HSE06 predicts that a-SnO2:H_i (EF at CBM, ½H2 as reference state, 156-atom structure no. 1) (remark: a learned potential made the glass; not checked against measurements; includes a lasting rearrangement of the glass) has a formation energy at the most stable site (charge -1, as a hydroxyl beside two trapped electrons) of -0.66 eV.
HSE06 (relaxed in HSE06) gives H_int in a-InGaSnZnO, In:Ga:Sn:Zn = 2:1:1:2 (EF at CBM, ½H2 as reference state, 145-atom structure no. 3) (remark: a learned potential made the glass; not checked against measurements; includes a lasting rearrangement of the glass) a formation energy at the most stable site (charge -1, as a hydroxyl beside two trapped electrons) of -0.34 eV.
HSE06 (relaxed in HSE06) predicts that an O vacancy in amorphous In-Ga oxide (In:Ga = 1:2) (180-atom sample no. 4, Fermi level at the conduction band minimum, against ½O2) (remark: a learned potential made the glass; not checked against measurements) has a formation energy at the most stable site (charge +2) of 2.25 eV.
HISS gives a-In-Si-O (In:Si = 14:1) containing an H_i defect (EF at CBM, ½H2 as reference state, 152-atom structure no. 5) (remark: a learned potential made the glass; not checked against measurements) a formation energy at the most stable site (charge +1) of -1.51 eV and a formation energy at the most stable site (charge -1, counting only the hydride at -1) of 0.85 eV.
HSE06 predicts that a-In-W-O (In:W = 5:1) containing an H_i defect (EF at CBM, ½H2 as reference state, 165-atom structure no. 2) (remark: a learned potential made the glass; not checked against measurements) has a formation energy at the most stable site (charge +1) of -1.08 eV and a formation energy at the most stable site (charge -1, counting only the hydride at -1) of 0.39 eV.
HSE06 (relaxed in HSE06) predicts that interstitial H in amorphous In-Al-Zn oxide (In:Al:Zn = 3:1:2) (154-atom sample no. 1, Fermi level at the conduction band minimum, against ½H2) (remark: a learned potential made the glass; not checked against measurements) has a formation energy at the most stable site (charge +1) of -1.03 eV and a formation energy at the most stable site (charge -1, counting only the hydride at -1) of 0.67 eV.